Calculations on Cu on In's site in bixbyite In2O3 (Ia-3) (charge 0, spin 1, on the In site with 6 O at a mean 2.18 Å, about S6 symmetry, nucleus: Cu with 6 O at 2.05 to 2.06 Å, part of the defect and with the most spin) with DD-PBE0 on HSE06 geometries (remark: not checked against measurements) yield a ⁶³Cu NQCC (eQV_zz/h) of 4.77 MHz.

With r2SCAN+rVV10, we obtain for La-doped wurtzite Al0.67Sc0.33N with La on 8.33% of cation sites ((0001) film at 0% biaxial strain, one quasi-random Al28Sc16La4N48 cell, single domain) (remark: not checked against measurements) a stiffness coefficient C11 of 254 GPa, a stiffness coefficient C12 of 139 GPa, a stiffness coefficient C13 of 121 GPa, a stiffness coefficient C33 of 213 GPa and a stiffness coefficient C44 of 81 GPa.

Calculations on a Zn atom (neighbours O at 1.92, 2.05 and 2.05 Å; H at 1.66 Å; nearest metal Zn at 2.72 Å; 1.66 Å from the defect) at an O vacancy holding one H (charge -1; as H on metal; the missing O was bonded to 1 In and 3 Zn; nearest metals Zn at 1.8 Å, Zn at 2.2 Å, In at 2.3 Å, Zn at 2.5 Å and Zn at 3.1 Å) in amorphous In-Zn oxide (In:Zn = 1:5) with r2SCAN meta-GGA (remark: not checked against measurements; a learned potential made the glass; it may ionize in a larger cell; metals trap two of the electrons, and in HSE06 such forms are almost never as stable as charge +1; without the cell's charged background, about 0.2 eV higher per unit of positive charge; with the core hole its sign may differ) yield a ΔE_B(Zn 1s, initial state) with respect to the pristine-film Zn average of 0.77 eV and a Zn 1s binding energy shift in the initial-state approximation, relative to the same atom without the defect of 0.22 eV.

With ωB97M-V//ωB97X-D3(BJ), we obtain for the gas-phase dissociative ionization e⁻ + SiMe3(NEt2) → SiMe2(NEt2)⁺ + CH3 + 2 e⁻ (remark: not checked against measurements) a thermodynamic energy threshold E_thr at 0 K of 9.14 eV.

Calculations on the gas-phase dissociative electron attachment e⁻ + CuI → Cu⁻ + I with PBE0-D3(BJ)//ωB97X-D3(BJ) (remark: not checked against measurements; includes a large, rough spin-orbit shift) yield a thermodynamic energy threshold E_thr at 0 K of 1.66 eV.

With r2SCAN+rVV10//rev-vdW-DF2, we obtain for the reaction Ti(N(CH3)2)2Cl* + Al(CH3)3Cl* → Ti(N(CH3)2)2(CH3)Cl* + Al(CH3)2Cl* on Al-terminated Al3Ti(110) (remark: this method puts whole depositions too far uphill; an adsorbate has partly split) a reaction energy E_rxn, non-interacting separate adsorbates of -0.22 eV.

With rev-vdW-DF2, we obtain for the surface reaction CH3CC* → CH2CC* + H* on the Si-terminated MnP-type RhSi(011) surface (axes b < a < c) a d_TS(C-H), breaking bond of 2.04 Å, a rigid-slab imaginary frequency at the first-order saddle point, given as a positive number of 330 cm⁻¹, a q_ads(TS), net Bader charge of -1.66 e and a ZPE(TS) − ZPE(reactant state) of -0.20 eV.

With r2SCAN meta-GGA, we obtain for a Zn atom (bonded to 4 O; 3.33 Å from the defect) at interstitial H (charge -1; as H on metal; nearest metals In at 1.8 Å, In at 2.9 Å, Zn at 3.3 Å, In at 3.4 Å and Zn at 3.5 Å) in amorphous InGaZnO4 of low density (5.24 g/cm³) (remark: not checked against measurements; a learned potential made the glass; usually not the lowest form at this charge; without the cell's charged background, about 0.2 eV higher per unit of positive charge; with the core hole its sign may differ) a ΔE_B(Zn 1s, initial state) with respect to the pristine-film Zn average of 0.02 eV and a Zn 1s binding energy shift in the initial-state approximation, relative to the same atom without the defect of -0.06 eV.

Calculations on NbCl5 on (2×1) Si0.5Ge0.5(100) with the dimer dangling bonds saturated by hydrogen, one H per dimer atom (coverage 0.82 per nm², intact) with r2SCAN+rVV10 (remark: one random arrangement of the alloy) yield a shortest Nb_ads–H_surf bond distance of 2.01 Å and a largest change in Nb-Cl bond length on adsorption of 0.062 Å.

With r2SCAN meta-GGA, we obtain for interstitial O in a stack of orthorhombic Hf0.5Zr0.5O2 between TiN(111) electrodes with 5.6 more O per nm² (2.6 Å inside the electrode from interface 1, 6.3×10¹³ per cm²) (remark: one site in one model; the oxide holds a little charge at the Fermi level; only its sign was checked against measurements) an electron Schottky barrier shift (positive if the effective work function rises) of 0.03 eV.

Calculations on acetone adsorbed on TiN(111), with a full layer of O in the places of the next N, and H on one O in three (coverage 1.08 per nm², intact) with rev-vdW-DF2 (remark: not checked against measurements; an idealized termination) yield an electronic adsorption energy ΔE_ads, exothermic negative of -0.62 eV.

With r2SCAN-D4//ωB97X-D3(BJ), we obtain for the gas-phase ion-pair formation e⁻ + Hf(NMe2)(OH)2 → Hf(OH)2⁺ + NMe2⁻ + e⁻ (remark: not checked against measurements) a thermodynamic energy threshold E_thr at 0 K of 9.83 eV.